Relaxed structures from a DFT study of interstitial Si at the Si core of the basal 90° Shockley partial in SiC (P63mc)

They can include metastable forms and reference structures, such as a clean host or a free molecule. Learned potentials proposed many of the starting structures, and made any amorphous part.

The defect in the dipole's cell (C448Si449, charge +1, net moment 1 μB), relaxed in r2SCAN:
897
Lattice="19.5304 -20.1947 -1.4829 17.7455 20.1947 1.5496 0 0 12.3107" pbc="T T T"
C 7.02 -2.983 -0.084
Si 5.347 -2.253 -0.101
C 19.126 -17.966 -0.019
Si 20.921 -17.339 -0.025
C 15.698 -15.426 0
C 20.994 -15.445 -0.004
Si 17.473 -14.8 0.001
Si 22.786 -14.818 -0.001
C 17.502 -12.908 0.018
C 22.82 -12.912 0.023
Si 15.738 -12.28 0.021
Si 21.045 -12.281 0.023
Si 26.392 -12.302 0.044
C 10.427 -10.429 0.026
C 15.733 -10.402 0.036
C 21.052 -10.385 0.04
C 26.402 -10.38 0.048
Si 13.959 -9.787 0.036
Si 19.27 -9.76 0.041
Si 24.621 -9.735 0.046
C 8.647 -7.962 0.006
Si 10.418 -7.365 0.038
C 31.851 -5.326 0.043
Si 6.942 -4.856 -0.032
Si 28.204 -4.575 0.033
C 33.823 -2.821 0.026
C 28.229 -2.606 -0.011
Si 32.084 -2.158 0.034
C 13.934 -7.909 0.052
C 19.242 -7.864 0.058
C 24.617 -7.814 0.057
C 29.987 -7.82 0.054
Si 15.687 -7.264 0.06
Si 21.012 -7.23 0.061
Si 26.402 -7.159 0.057
C 10.41 -5.516 0.061
C 15.631 -5.381 0.082
C 20.948 -5.339 0.079
C 26.386 -5.225 0.062
Si 12.133 -4.824 0.083
Si 17.374 -4.73 0.085
Si 22.712 -4.69 0.086
C 12.077 -2.939 0.128
C 17.25 -2.837 0.106
C 22.541 -2.797 0.138
Si 15.458 -2.22 0.118
Si 20.729 -2.184 0.12
Si 26.218 -2.07 0.086
C 15.227 -0.334 0.145
C 20.516 -0.301 0.132
Si 18.72 0.328 0.123
Si 24.019 0.384 0.133
Si 10.317 -2.41 0.153
C 25.88 -0.214 0.197
Si 13.406 0.28 0.194
C 9.892 -0.575 0.449
C 8.31 -0.559 1.102
Si 7.894 -2.393 1.442
C 2.952 -0.316 1.419
C 29.711 -0.212 1.411
Si 4.774 0.297 1.369
C 4.948 2.189 1.433
Si 6.784 2.774 1.44
Si 18.266 -17.33 1.521
C 23.665 -15.463 1.534
C 18.338 -15.439 1.537
Si 14.839 -14.781 1.541
Si 20.12 -14.807 1.538
Si 7.769 -7.357 1.538
C 7.783 -5.501 1.521
C 4.457 -2.877 1.45
C 31.047 -2.765 1.547
Si 2.739 -2.213 1.456
Si 29.249 -2.067 1.53
C 34.932 -0.292 1.528
Si 36.725 0.336 1.523
Si 31.49 0.382 1.49
C 31.608 2.27 1.529
Si 33.385 2.884 1.534
C 6.824 4.685 1.495
Si 10.436 10.444 1.544
C 15.812 12.309 1.533
C 21.107 12.28 1.534
Si 17.598 12.93 1.53
Si 22.878 12.883 1.535
Si 12.262 12.969 1.535
C 17.666 14.823 1.511
C 22.918 14.759 1.512
Si 14.143 15.478 1.517
Si 19.456 15.451 1.505
C 19.584 17.348 1.476
Si 17.848 17.996 1.482
C 14.857 -12.901 1.557
C 20.155 -12.909 1.558
C 25.492 -12.933 1.576
Si 13.091 -12.28 1.559
Si 18.386 -12.282 1.561
Si 23.717 -12.285 1.567
C 13.085 -10.416 1.572
C 18.387 -10.394 1.577
C 23.727 -10.378 1.581
Si 11.31 -9.818 1.569
Si 16.61 -9.769 1.579
Si 21.942 -9.748 1.582
Si 27.294 -9.734 1.591
C 11.297 -7.956 1.578
C 16.58 -7.88 1.596
C 21.925 -7.843 1.597
C 27.301 -7.801 1.594
Si 13.047 -7.306 1.593
Si 18.342 -7.245 1.6
Si 23.704 -7.2 1.599
Si 29.091 -7.166 1.589
C 13.01 -5.432 1.618
C 18.277 -5.359 1.619
C 23.66 -5.298 1.613
C 29.11 -5.23 1.579
Si 9.543 -4.922 1.601
Si 14.739 -4.757 1.625
Si 20.031 -4.715 1.623
Si 30.954 -4.666 1.572
Si 25.444 -4.634 1.615
C 19.888 -2.824 1.648
C 25.351 -2.733 1.637
Si 18.086 -2.202 1.648
Si 23.464 -2.153 1.644
Si 34.731 -2.188 1.552
C 10.501 2.088 1.646
C 15.915 2.204 1.643
C 21.232 2.233 1.627
C 26.431 2.376 1.623
Si 12.291 2.773 1.643
Si 17.675 2.843 1.631
Si 22.971 2.877 1.624
Si 28.165 3.016 1.554
C 12.229 4.677 1.601
C 17.6 4.73 1.604
C 22.912 4.758 1.599
C 28.179 4.857 1.554
Si 8.628 5.296 1.56
Si 14.011 5.336 1.599
Si 19.363 5.371 1.6
Si 24.659 5.415 1.587
Si 29.95 5.444 1.555
C 8.637 7.23 1.554
C 13.989 7.244 1.575
C 19.334 7.261 1.579
C 24.642 7.285 1.574
C 29.953 7.309 1.567
Si 12.203 7.869 1.568
Si 17.554 7.882 1.575
Si 22.867 7.891 1.576
Si 28.178 7.91 1.569
C 12.211 9.783 1.55
C 17.554 9.772 1.556
C 22.859 9.761 1.561
Si 15.781 10.407 1.551
Si 21.092 10.395 1.554
Si 26.396 10.37 1.566
C 9.559 -3.091 1.664
C 14.633 -2.864 1.654
Si 12.854 -2.262 1.677
C 17.877 -0.317 1.658
C 23.214 -0.274 1.671
Si 16.072 0.311 1.675
Si 21.389 0.343 1.652
C 12.56 -0.378 1.759
Si 26.65 0.535 1.821
Si 10.694 0.186 1.889
Si 7.498 0.209 2.749
C 5.631 -0.358 2.879
Si 28.855 0.539 2.863
Si 6.942 -4.856 3.046
C 7.021 -2.983 2.995
Si 5.347 -2.253 2.977
C 0.297 -0.301 2.99
C 32.282 -0.268 3.037
Si 2.101 0.325 2.969
C 7.687 2.109 2.969
C 2.258 2.218 2.99
Si 4.069 2.833 2.981
Si 5.936 5.342 3.035
C 20.306 14.805 3.047
Si 22.085 15.42 3.043
Si 16.809 15.462 3.049
C 16.944 17.36 3.031
C 19.123 -17.967 3.056
Si 20.919 -17.34 3.051
C 15.695 -15.428 3.077
C 20.993 -15.446 3.073
Si 17.471 -14.801 3.079
Si 22.785 -14.819 3.077
C 17.501 -12.909 3.096
C 22.819 -12.912 3.101
Si 15.737 -12.281 3.099
Si 21.045 -12.281 3.101
Si 26.392 -12.303 3.123
C 10.426 -10.431 3.106
C 15.733 -10.403 3.114
C 21.052 -10.385 3.117
C 26.402 -10.382 3.127
Si 13.959 -9.788 3.115
Si 19.27 -9.759 3.119
Si 24.621 -9.737 3.124
C 8.647 -7.963 3.083
C 13.934 -7.91 3.13
C 19.244 -7.863 3.135
C 24.616 -7.818 3.136
C 29.982 -7.817 3.13
Si 10.418 -7.365 3.116
Si 15.687 -7.265 3.137
Si 21.015 -7.228 3.139
Si 26.401 -7.167 3.137
C 10.41 -5.516 3.139
C 31.836 -5.318 3.113
C 26.385 -5.244 3.147
Si 28.19 -4.575 3.116
C 33.776 -2.813 3.085
C 28.185 -2.599 3.091
Si 32.009 -2.156 3.079
Si 34.079 0.349 3.057
C 34.225 2.239 3.071
C 29.015 2.385 3.067
Si 9.541 2.698 3.138
Si 30.778 2.938 3.071
C 9.526 4.633 3.117
C 14.923 4.714 3.143
C 20.263 4.74 3.139
C 25.542 4.815 3.131
C 30.815 4.807 3.088
Si 11.316 5.303 3.13
Si 16.696 5.358 3.137
Si 22.019 5.382 3.133
Si 27.297 5.455 3.102
C 11.309 7.227 3.108
C 16.666 7.255 3.116
C 21.992 7.265 3.116
C 27.293 7.312 3.107
Si 9.531 7.874 3.094
Si 14.882 7.875 3.112
Si 20.216 7.885 3.113
Si 25.518 7.9 3.112
C 9.539 9.799 3.082
C 14.886 9.773 3.093
C 20.211 9.766 3.096
C 25.511 9.76 3.106
Si 13.111 10.416 3.088
Si 18.442 10.403 3.091
Si 23.74 10.381 3.097
C 13.141 12.327 3.075
C 18.468 12.298 3.071
C 23.743 12.253 3.079
Si 14.937 12.94 3.071
Si 20.245 12.916 3.069
C 15.006 14.835 3.057
C 15.63 -5.382 3.159
C 20.955 -5.335 3.155
Si 12.133 -4.824 3.161
Si 17.372 -4.731 3.161
Si 22.724 -4.689 3.157
C 12.077 -2.939 3.207
C 17.243 -2.839 3.181
C 22.596 -2.795 3.174
Si 10.317 -2.41 3.232
Si 15.454 -2.221 3.195
Si 20.757 -2.186 3.174
Si 26.218 -2.075 3.187
C 15.224 -0.335 3.22
C 20.537 -0.303 3.18
Si 18.73 0.326 3.184
Si 24.026 0.371 3.23
C 13.228 2.173 3.194
C 18.583 2.218 3.168
C 23.854 2.259 3.17
Si 14.998 2.822 3.176
Si 20.333 2.856 3.161
Si 25.562 2.956 3.159
C 25.835 -0.221 3.318
Si 13.405 0.279 3.271
C 9.892 -0.575 3.527
C 8.31 -0.559 4.18
Si 4.775 0.297 4.447
C 4.457 -2.877 4.529
Si 7.894 -2.393 4.521
Si 2.74 -2.213 4.534
C 2.953 -0.316 4.498
C 29.625 -0.194 4.455
Si 31.432 0.385 4.548
C 4.948 2.189 4.511
Si 6.784 2.774 4.518
Si 18.265 -17.329 4.597
C 23.664 -15.463 4.612
C 18.337 -15.439 4.614
Si 14.837 -14.783 4.619
Si 20.12 -14.808 4.615
C 14.856 -12.903 4.635
C 20.155 -12.909 4.636
Si 13.089 -12.284 4.637
Si 18.385 -12.282 4.638
Si 23.716 -12.285 4.645
Si 11.31 -9.819 4.647
Si 7.769 -7.357 4.616
C 7.783 -5.502 4.599
Si 30.948 -4.661 4.647
C 31.032 -2.756 4.623
Si 34.726 -2.187 4.608
Si 29.228 -2.054 4.601
C 34.92 -0.292 4.593
Si 36.718 0.336 4.594
C 31.598 2.27 4.602
Si 33.376 2.881 4.609
Si 28.167 3.005 4.622
C 6.824 4.685 4.573
C 28.177 4.85 4.632
Si 8.628 5.295 4.638
Si 29.948 5.439 4.631
C 8.637 7.229 4.632
C 29.952 7.306 4.645
Si 12.203 7.868 4.645
Si 28.178 7.907 4.648
C 12.209 9.782 4.628
C 17.554 9.771 4.633
C 22.859 9.761 4.638
Si 10.434 10.444 4.621
Si 15.782 10.406 4.628
Si 21.092 10.395 4.632
Si 26.396 10.369 4.644
C 15.814 12.306 4.61
C 21.107 12.28 4.612
Si 17.599 12.929 4.607
Si 22.878 12.883 4.613
Si 12.256 12.973 4.609
C 17.669 14.821 4.588
C 22.918 14.759 4.59
Si 14.129 15.482 4.588
Si 19.458 15.45 4.582
C 19.589 17.348 4.553
Si 17.855 17.996 4.558
C 25.492 -12.934 4.655
C 13.084 -10.419 4.651
C 18.387 -10.395 4.654
C 23.727 -10.378 4.66
Si 16.61 -9.769 4.656
Si 21.941 -9.749 4.66
Si 27.294 -9.734 4.671
C 11.298 -7.957 4.656
C 16.58 -7.881 4.673
C 21.923 -7.844 4.675
C 27.3 -7.801 4.677
Si 13.047 -7.306 4.671
Si 18.342 -7.245 4.677
Si 23.702 -7.202 4.678
Si 29.089 -7.164 4.668
C 13.011 -5.432 4.696
C 18.277 -5.358 4.695
C 23.655 -5.301 4.693
C 29.105 -5.226 4.659
Si 9.543 -4.922 4.679
Si 14.74 -4.757 4.703
Si 20.031 -4.714 4.695
Si 25.438 -4.641 4.694
C 9.559 -3.091 4.742
C 14.634 -2.864 4.733
C 19.89 -2.822 4.702
C 25.333 -2.747 4.719
Si 18.087 -2.201 4.713
Si 23.446 -2.153 4.714
C 17.878 -0.316 4.722
C 23.151 -0.278 4.733
Si 16.072 0.311 4.745
Si 21.359 0.342 4.718
C 10.502 2.088 4.724
C 15.915 2.204 4.717
C 21.222 2.234 4.703
C 26.427 2.367 4.703
Si 12.291 2.773 4.721
Si 17.674 2.842 4.702
Si 22.96 2.881 4.699
C 12.23 4.677 4.678
C 17.6 4.73 4.678
C 22.908 4.761 4.676
Si 14.011 5.336 4.676
Si 19.363 5.37 4.672
Si 24.655 5.417 4.669
C 13.989 7.243 4.653
C 19.334 7.26 4.654
C 24.641 7.286 4.656
Si 17.554 7.882 4.651
Si 22.866 7.891 4.652
Si 12.854 -2.262 4.755
C 12.561 -0.378 4.837
Si 26.585 0.523 4.929
Si 10.695 0.186 4.967
Si 7.498 0.209 5.827
C 5.631 -0.358 5.957
Si 2.098 0.325 6.045
Si 28.814 0.53 5.965
C 7.688 2.109 6.047
C 19.122 -17.966 6.132
Si 20.919 -17.34 6.128
Si 6.942 -4.857 6.124
C 7.021 -2.983 6.073
C 33.81 -2.815 6.142
Si 5.347 -2.253 6.055
Si 32.063 -2.155 6.12
C 0.29 -0.301 6.063
C 32.273 -0.263 6.09
Si 34.073 0.352 6.122
C 2.256 2.218 6.067
C 34.224 2.24 6.145
C 29.012 2.374 6.143
Si 4.068 2.833 6.059
Si 30.775 2.933 6.145
Si 5.936 5.342 6.113
C 13.141 12.327 6.147
C 18.468 12.298 6.149
Si 14.936 12.941 6.144
Si 20.245 12.916 6.147
C 15.005 14.837 6.125
C 20.306 14.805 6.125
Si 22.085 15.42 6.121
Si 16.808 15.463 6.121
C 16.941 17.361 6.095
C 15.697 -15.427 6.155
C 20.993 -15.446 6.15
Si 17.472 -14.8 6.156
Si 22.785 -14.819 6.155
C 17.501 -12.909 6.174
C 22.819 -12.912 6.179
Si 15.736 -12.282 6.176
Si 21.045 -12.281 6.178
Si 26.392 -12.302 6.201
C 10.426 -10.433 6.183
C 15.733 -10.404 6.192
C 21.051 -10.386 6.195
C 26.402 -10.381 6.207
Si 13.959 -9.788 6.192
Si 19.269 -9.76 6.197
Si 24.621 -9.735 6.203
C 8.648 -7.963 6.161
C 13.935 -7.91 6.208
C 19.242 -7.864 6.213
C 24.615 -7.815 6.216
C 29.986 -7.82 6.204
Si 10.418 -7.365 6.194
Si 15.687 -7.264 6.215
Si 21.011 -7.23 6.216
Si 26.4 -7.16 6.219
C 10.41 -5.516 6.216
C 15.632 -5.38 6.237
C 20.946 -5.339 6.232
C 31.846 -5.323 6.178
C 26.38 -5.228 6.234
Si 12.133 -4.824 6.238
Si 17.375 -4.729 6.238
Si 22.709 -4.692 6.231
Si 28.194 -4.568 6.202
C 22.537 -2.798 6.222
C 28.206 -2.593 6.201
Si 20.724 -2.182 6.236
C 20.5 -0.299 6.246
C 18.571 2.22 6.243
Si 9.541 2.698 6.216
Si 20.318 2.861 6.233
Si 25.554 2.944 6.234
C 9.526 4.633 6.195
C 14.925 4.714 6.22
C 20.257 4.745 6.213
C 25.539 4.804 6.214
C 30.813 4.802 6.166
Si 11.316 5.302 6.208
Si 16.697 5.357 6.214
Si 22.01 5.394 6.205
Si 27.297 5.441 6.182
C 11.309 7.227 6.186
C 16.667 7.255 6.193
C 21.988 7.272 6.191
C 27.293 7.302 6.187
Si 9.531 7.874 6.171
Si 14.882 7.875 6.189
Si 20.213 7.887 6.19
Si 25.518 7.899 6.191
C 9.539 9.799 6.16
C 14.886 9.773 6.17
C 20.209 9.768 6.174
C 25.512 9.759 6.184
Si 13.111 10.416 6.163
Si 18.442 10.404 6.169
Si 23.74 10.379 6.175
C 23.743 12.252 6.157
C 12.077 -2.939 6.285
C 17.252 -2.836 6.257
Si 10.317 -2.41 6.309
Si 15.459 -2.219 6.271
Si 26.165 -2.078 6.279
C 15.23 -0.333 6.297
C 25.68 -0.248 6.342
Si 13.407 0.28 6.348
Si 18.712 0.328 6.256
Si 23.919 0.375 6.287
C 13.23 2.173 6.271
C 23.833 2.267 6.25
Si 15 2.822 6.253
C 9.892 -0.575 6.605
C 8.31 -0.559 7.257
Si 4.774 0.297 7.524
C 4.455 -2.877 7.605
Si 7.894 -2.393 7.598
Si 2.737 -2.212 7.611
Si 29.433 -2.081 7.615
C 2.951 -0.316 7.574
C 29.664 -0.176 7.556
Si 31.469 0.394 7.622
C 4.948 2.189 7.589
Si 6.783 2.774 7.595
C 19.584 17.349 7.629
Si 17.847 17.996 7.631
Si 18.269 -17.329 7.675
C 23.665 -15.463 7.689
C 18.339 -15.439 7.692
Si 14.838 -14.786 7.697
Si 20.121 -14.807 7.693
C 14.854 -12.905 7.713
C 20.155 -12.909 7.713
C 25.492 -12.933 7.732
Si 13.088 -12.285 7.714
Si 18.386 -12.282 7.715
Si 23.717 -12.284 7.724
C 13.084 -10.42 7.727
C 18.387 -10.394 7.732
C 23.727 -10.375 7.738
Si 11.31 -9.818 7.724
Si 16.61 -9.769 7.734
Si 21.94 -9.75 7.738
Si 27.295 -9.73 7.749
C 11.298 -7.957 7.733
Si 7.769 -7.357 7.694
Si 13.048 -7.305 7.748
Si 29.098 -7.165 7.741
C 7.783 -5.502 7.677
C 29.13 -5.233 7.725
Si 30.979 -4.666 7.713
C 31.166 -2.769 7.654
C 25.166 -2.747 7.745
Si 34.725 -2.186 7.687
C 34.914 -0.29 7.664
Si 36.716 0.337 7.669
C 31.606 2.275 7.681
Si 33.384 2.884 7.687
Si 28.164 2.97 7.694
C 6.823 4.685 7.65
C 22.894 4.782 7.745
C 28.173 4.822 7.716
Si 8.628 5.295 7.716
Si 24.65 5.419 7.745
Si 29.944 5.428 7.708
C 8.637 7.23 7.709
C 13.99 7.243 7.731
C 19.334 7.261 7.732
C 24.639 7.287 7.732
C 29.949 7.297 7.724
Si 12.203 7.869 7.723
Si 17.554 7.882 7.729
Si 22.864 7.891 7.73
Si 28.176 7.904 7.726
C 12.21 9.782 7.705
C 17.553 9.772 7.711
C 22.858 9.761 7.716
Si 10.435 10.444 7.697
Si 15.781 10.407 7.705
Si 21.091 10.395 7.71
Si 26.397 10.369 7.722
C 15.812 12.309 7.687
C 21.107 12.28 7.69
Si 17.597 12.93 7.684
Si 22.878 12.883 7.691
Si 12.26 12.971 7.681
C 17.666 14.823 7.664
C 22.918 14.759 7.668
Si 14.137 15.481 7.657
Si 19.456 15.451 7.659
C 16.58 -7.88 7.751
C 21.92 -7.847 7.753
C 27.305 -7.793 7.754
Si 18.341 -7.244 7.755
Si 23.696 -7.203 7.756
C 13.012 -5.432 7.773
C 18.277 -5.356 7.773
C 23.64 -5.307 7.772
Si 9.543 -4.922 7.757
Si 14.741 -4.756 7.78
Si 20.03 -4.712 7.775
Si 25.411 -4.63 7.776
C 9.559 -3.091 7.82
C 14.637 -2.862 7.81
C 19.896 -2.816 7.789
Si 12.856 -2.262 7.832
Si 18.089 -2.198 7.797
Si 23.334 -2.143 7.757
C 17.88 -0.312 7.808
C 23.066 -0.262 7.805
Si 16.073 0.312 7.827
Si 21.305 0.352 7.788
C 10.502 2.088 7.801
C 15.914 2.205 7.797
C 21.196 2.243 7.776
C 26.435 2.309 7.776
Si 12.292 2.773 7.799
Si 17.672 2.843 7.782
Si 22.925 2.915 7.766
C 12.23 4.677 7.756
C 17.6 4.731 7.758
Si 14.012 5.335 7.754
Si 19.363 5.371 7.751
C 12.563 -0.378 7.915
Si 26.377 0.441 7.896
Si 10.696 0.186 8.045
Si 7.497 0.209 8.904
C 5.63 -0.358 9.034
C 7.02 -2.983 9.15
Si 5.346 -2.253 9.132
C 0.289 -0.301 9.139
Si 2.097 0.325 9.121
C 7.687 2.109 9.124
C 2.256 2.218 9.144
Si 4.068 2.833 9.136
C 19.125 -17.966 9.212
Si 20.921 -17.34 9.206
C 15.701 -15.424 9.233
C 20.994 -15.445 9.228
Si 17.475 -14.798 9.234
Si 22.786 -14.819 9.232
C 8.648 -7.963 9.239
Si 6.942 -4.856 9.201
C 33.812 -2.814 9.237
C 28.708 -2.674 9.236
Si 32.068 -2.156 9.228
C 32.287 -0.261 9.182
Si 34.086 0.352 9.204
Si 29.025 0.522 9.165
C 34.229 2.241 9.224
C 29.004 2.349 9.238
Si 30.791 2.927 9.23
C 30.81 4.794 9.246
Si 5.936 5.342 9.191
Si 9.531 7.875 9.249
C 9.54 9.801 9.237
C 14.886 9.774 9.247
Si 13.111 10.418 9.241
Si 18.441 10.404 9.246
C 13.141 12.33 9.225
C 18.467 12.299 9.226
C 23.743 12.252 9.235
Si 14.936 12.943 9.222
Si 20.244 12.917 9.224
C 15.004 14.84 9.203
C 20.304 14.805 9.202
Si 22.084 15.42 9.198
Si 16.807 15.465 9.199
C 16.939 17.363 9.175
C 17.502 -12.908 9.251
C 22.819 -12.912 9.257
Si 15.737 -12.281 9.254
Si 21.045 -12.281 9.256
Si 26.392 -12.302 9.278
C 10.427 -10.431 9.259
C 15.733 -10.403 9.269
C 21.051 -10.386 9.273
C 26.403 -10.379 9.283
Si 13.959 -9.788 9.269
Si 19.269 -9.759 9.274
Si 24.624 -9.73 9.28
C 13.935 -7.909 9.285
C 19.241 -7.863 9.291
C 24.622 -7.804 9.292
C 29.988 -7.817 9.283
Si 10.418 -7.365 9.271
Si 15.688 -7.263 9.293
Si 21.01 -7.229 9.294
Si 26.411 -7.139 9.293
C 10.41 -5.516 9.294
C 15.632 -5.38 9.315
C 20.945 -5.336 9.311
C 31.849 -5.317 9.263
C 26.404 -5.177 9.304
Si 12.134 -4.824 9.316
Si 17.375 -4.729 9.317
Si 22.708 -4.691 9.315
Si 28.265 -4.555 9.271
C 17.253 -2.835 9.337
C 22.555 -2.789 9.339
Si 20.729 -2.176 9.336
Si 25.573 -1.934 9.349
Si 27.575 -1.247 9.3
Si 18.714 0.33 9.349
C 18.571 2.222 9.327
C 23.773 2.34 9.316
Si 9.541 2.698 9.293
Si 15 2.822 9.332
Si 20.317 2.863 9.32
Si 25.539 2.93 9.308
C 9.526 4.634 9.272
C 14.925 4.714 9.299
C 20.257 4.745 9.296
C 25.536 4.797 9.281
Si 11.316 5.303 9.286
Si 16.697 5.358 9.293
Si 22.01 5.393 9.291
Si 27.293 5.439 9.256
C 11.309 7.228 9.264
C 16.668 7.255 9.272
C 21.989 7.272 9.273
C 27.292 7.3 9.262
Si 14.882 7.875 9.267
Si 20.213 7.887 9.269
Si 25.517 7.899 9.267
C 20.209 9.768 9.252
C 25.511 9.759 9.261
Si 23.739 10.379 9.253
C 12.078 -2.939 9.362
Si 10.318 -2.41 9.387
Si 15.459 -2.219 9.351
C 15.23 -0.333 9.378
C 20.509 -0.291 9.352
C 25.458 -0.053 9.416
Si 13.408 0.28 9.427
Si 23.772 0.486 9.361
C 13.23 2.173 9.35
C 9.893 -0.575 9.683
C 8.31 -0.559 10.335
Si 4.773 0.297 10.601
C 4.455 -2.877 10.683
Si 7.894 -2.393 10.675
Si 2.736 -2.212 10.689
C 2.95 -0.315 10.651
C 34.924 -0.29 10.748
C 29.78 -0.195 10.718
Si 36.722 0.337 10.749
C 4.947 2.189 10.666
Si 6.783 2.774 10.673
C 6.823 4.685 10.728
C 17.665 14.824 10.742
C 22.917 14.759 10.745
Si 14.141 15.482 10.742
Si 19.456 15.451 10.737
C 19.583 17.349 10.707
Si 17.847 17.997 10.711
Si 18.272 -17.327 10.755
C 23.665 -15.463 10.767
C 18.34 -15.438 10.77
Si 14.841 -14.78 10.775
Si 20.122 -14.806 10.771
C 14.857 -12.901 10.79
C 20.155 -12.908 10.791
C 25.492 -12.933 10.809
Si 13.09 -12.281 10.791
Si 18.386 -12.281 10.793
Si 23.717 -12.284 10.8
C 13.085 -10.417 10.804
C 18.386 -10.394 10.81
C 23.728 -10.375 10.814
Si 11.31 -9.817 10.801
Si 16.61 -9.769 10.811
Si 21.941 -9.749 10.815
Si 27.295 -9.73 10.823
C 11.298 -7.956 10.81
C 16.58 -7.88 10.829
C 21.922 -7.845 10.829
C 27.306 -7.792 10.827
Si 7.769 -7.357 10.771
Si 13.048 -7.305 10.825
Si 18.341 -7.245 10.833
Si 23.699 -7.201 10.833
Si 29.1 -7.165 10.824
C 7.783 -5.501 10.754
C 23.645 -5.303 10.847
C 29.136 -5.232 10.818
Si 9.543 -4.922 10.834
Si 30.988 -4.674 10.813
Si 25.418 -4.623 10.85
C 31.185 -2.78 10.824
Si 34.729 -2.187 10.778
Si 29.463 -2.096 10.838
Si 31.54 0.393 10.753
C 26.44 2.333 10.834
C 31.62 2.276 10.768
Si 33.395 2.889 10.769
Si 28.161 2.991 10.786
C 12.23 4.677 10.834
C 17.6 4.731 10.838
C 22.898 4.781 10.841
C 28.177 4.837 10.789
Si 8.628 5.296 10.793
Si 14.012 5.336 10.832
Si 19.363 5.371 10.833
Si 24.654 5.415 10.822
Si 29.946 5.435 10.788
C 8.637 7.23 10.787
C 13.989 7.244 10.809
C 19.334 7.262 10.812
C 24.641 7.285 10.808
C 29.951 7.302 10.801
Si 12.203 7.869 10.801
Si 17.554 7.883 10.808
Si 22.865 7.89 10.809
Si 28.177 7.906 10.801
C 12.211 9.783 10.783
C 17.553 9.773 10.789
C 22.859 9.76 10.794
Si 10.436 10.445 10.775
Si 15.781 10.408 10.783
Si 21.091 10.395 10.788
Si 26.396 10.369 10.799
C 15.812 12.31 10.765
C 21.107 12.28 10.767
Si 17.597 12.931 10.762
Si 22.878 12.883 10.768
Si 12.261 12.972 10.762
C 13.011 -5.432 10.851
C 18.277 -5.357 10.852
Si 14.741 -4.756 10.858
Si 20.03 -4.712 10.856
C 9.559 -3.092 10.897
C 14.636 -2.863 10.888
C 19.895 -2.818 10.878
C 25.178 -2.736 10.947
Si 12.855 -2.262 10.91
Si 18.089 -2.199 10.88
Si 23.344 -2.143 10.923
C 17.88 -0.313 10.894
C 23.108 -0.26 10.932
Si 16.073 0.311 10.909
Si 21.328 0.352 10.91
Si 26.517 0.457 10.889
C 10.502 2.088 10.879
C 15.915 2.205 10.877
C 21.205 2.242 10.868
Si 12.292 2.773 10.876
Si 17.673 2.843 10.865
Si 22.935 2.913 10.868
C 12.562 -0.378 10.992
Si 10.695 0.186 11.122
Si 7.497 0.209 11.982
C 5.63 -0.358 12.111
C 0.291 -0.301 12.221
Si 2.098 0.325 12.201
Si 28.984 0.542 12.201
C 7.687 2.11 12.202
C 2.257 2.218 12.223
Si 4.069 2.833 12.214
C 32.336 -0.269 12.288
Si 34.109 0.351 12.298
C 34.235 2.241 12.306
C 29.014 2.38 12.312
Si 30.791 2.94 12.31
C 9.526 4.634 12.35
C 30.815 4.806 12.323
Si 5.936 5.342 12.268
Si 27.297 5.45 12.333
C 11.309 7.228 12.341
C 16.667 7.255 12.35
C 27.293 7.309 12.338
Si 9.531 7.875 12.326
Si 14.882 7.876 12.345
Si 20.214 7.887 12.348
Si 25.518 7.901 12.344
C 9.54 9.801 12.315
C 14.886 9.775 12.325
C 20.209 9.768 12.33
C 25.511 9.76 12.338
Si 13.111 10.418 12.32
Si 18.441 10.404 12.324
Si 23.739 10.38 12.331
C 13.141 12.33 12.305
C 18.467 12.299 12.304
C 23.743 12.252 12.312
Si 14.936 12.942 12.302
Si 20.244 12.917 12.302
C 15.005 14.839 12.285
C 20.304 14.805 12.28
Si 22.084 15.42 12.276
Si 16.808 15.464 12.28
C 16.942 17.362 12.258
C 13.229 2.173 12.428
C 18.576 2.22 12.408
C 23.852 2.266 12.39
Si 9.541 2.698 12.371
Si 15 2.822 12.411
Si 20.324 2.861 12.403
Si 25.57 2.938 12.385
C 14.924 4.714 12.377
C 20.259 4.744 12.377
C 25.546 4.803 12.355
Si 11.316 5.303 12.363
Si 16.697 5.358 12.372
Si 22.013 5.392 12.375
C 21.989 7.272 12.353
